Simulation summary

Task: estimate the r2SCAN meta-GGA result for Rb7LiSi8 in Pa-3.
Answer: density 2.54 g/cm^3, ΔE vs. competing phases -14 meV/atom and cohesion energy 2.92 eV/atom

Task: estimate the r2SCAN meta-GGA result for the (221) surface of Zr2TiSi2 in P4/mbm.
Answer: specific surface energy 2.11 J/m^2

Q: What does r²SCAN+rVV10 give for Cs₂SnTe₄ in P1̄?
A: The total magnetic moment per atom is 0.00 μB per atom.

Q: What does HSE06, as a correction to r²SCAN+rVV10 give for the (120) surface of Y2WO6 in P212121 (remark: about 0.3 eV less on a face of like energy)?
A: The IP_HSE06 is 7.84 eV and the depth of the HSE06 conduction band minimum below the vacuum level is 2.83 eV.

Task: estimate the r2SCAN meta-GGA result for Tl2Hf5N4 in R-3m.
Answer: ΔHf -1.32 eV/atom

Q: What does r²SCAN+rVV10 give for KCa4Hg2TlC16 in P-3m1?
A: The K0 is 87 GPa.

Task: estimate the HSE06 hybrid DFT result for Ba₃P₃Sn in P2₁/c.
Answer: calculated band gap 1.37 eV

Task: estimate the r2SCAN meta-GGA result for a (110)-oriented surface of Cu₂HfTe₄Zn in I4̄.
Answer: specific surface energy 0.39 J/m^2

Q: What does r²SCANh give for La8PtUTa6O32 in P1?
A: The ΔHf is -3.37 eV/atom.

Q: What does HSE06+D3 give for Ca₅SnTe₆ in P3̄m1?
A: The total magnetic moment per atom is 0.00 μB per atom.

Q: What does r2SCAN meta-GGA give for O₉Si₄Tl₂ in P6₃/m?
A: The ΔHf is -2.55 eV/atom.

Q: What does the study of doping limits (r²SCAN, against HSE06's band edges) give for BiK₃S₃ in P2₁3?
A: The n-type doping limit below the conduction band minimum is 0.54 eV.

Task: estimate the DFT (PBEsol) result for AcNbO₄ in P2/c.
Answer: shear modulus μ 51 GPa and Young's modulus (Y) 137 GPa

Q: What does r2SCAN meta-GGA give for Li₆N₆ThZr₂ in P3̄1m?
A: The calculated smallest direct gap is 2.73 eV.

Q: What does r²SCAN+rVV10 give for the (31-2) surface of (CO2)(TeF6) in P-1?
A: The specific surface energy is 0.11 J/m^2.

Q: What does r2SCAN meta-GGA give for Zr6IrTe2 in P-62m?
A: The atomic volume is 21.8 A^3/atom.

Q: What does r2SCAN meta-GGA give for a (110)-oriented surface of BaO₄Rb₂Si in P2₁3?
A: The specific surface energy is 0.53 J/m^2.

Task: estimate the HSE06 hybrid DFT result for Ba₁₅O₄₀TcTlW₇ in Cm.
Answer: calculated band gap 2.20 eV

Task: estimate the HSE06 hybrid DFT result for potassium bismuthate (KBiO₃) in R3̄.
Answer: atomic volume 17.1 A^3/atom

Task: estimate the r2SCAN meta-GGA result for B₁₀HgNb₂O₂Ti₄ in P6̄m2.
Answer: ΔHf -1.23 eV/atom

Task: estimate the r2SCAN meta-GGA result for N₆ScTi₅ in C2/m.
Answer: ΔHf -1.98 eV/atom

Task: estimate the r²SCAN+U result for Fe₅MgO₂₄V₆ in P1̄ (element: O, face: (2 1 2)).
Answer: O vacancy formation energy E_vac at the surface -0.20 eV

Task: estimate the r²SCAN+rVV10 result for a (101̄2)-oriented surface of Ac₅Ge₃ in P6₃/mcm.
Answer: specific surface energy 0.87 J/m^2

Q: What does HSE06 hybrid DFT give for calcium pyrotantalate (Ca₂Ta₂O₇) in P2₁?
A: The calculated smallest direct gap is 4.94 eV and the calculated Eg^SOC is 4.88 eV.

Q: What does r2SCAN meta-GGA give for a (310)-oriented surface of ClI₂La in I4/m?
A: The specific surface energy is 0.15 J/m^2.

Task: estimate the r2SCAN meta-GGA result for a neutral vacancy on the oxygen sublattice in trilithium vanadate (Li₃VO₄) in Pmn2₁.
Answer: net magnetic moment of the vacancy supercell relative to the pristine supercell 0.00 μB

Task: estimate the optB86b-vdW result for IO₄₇Ru₁₁Tl in P1.
Answer: ΔHf -0.73 eV/atom

Q: What does r²SCAN+rVV10 give for a (100)-oriented surface of ordered ScSb₀.₂₅As₀.₇₅ in Pm3̄m?
A: The specific surface energy is 0.80 J/m^2.

Q: What does r²SCAN+rVV10 give for F₇GaNi in P2₁/c?
A: The shear modulus μ is 27 GPa and the Young's modulus (Y) is 65 GPa.

Q: What does r2SCAN meta-GGA give for O₈Sn₃Zr in P4̄2₁m?
A: The atomic volume is 12.3 A^3/atom.

Task: estimate the r2SCAN meta-GGA result for IO₆RbSr₂ in R3̄.
Answer: ΔHf -1.87 eV/atom

Task: estimate the r2SCAN meta-GGA result for AgAl₂CuSe₄ in I4̄2m.
Answer: shear modulus μ 23 GPa and Young's modulus (Y) 63 GPa